Calculated properties

Calculations on SrPa2Se5 (I4/mcm) with r2SCAN+rVV10 yield a protactinium 6d occupation number per atom of 2.6, a protactinium 5f occupation number per atom of 1.8, an occupied Pa 5f band centre relative to E$_{F}$ of -1.72 eV, a selenium 4p occupation number per atom of 4.5 and an occupied Se 4p band centre relative to E$_{F}$ of -3.52 eV.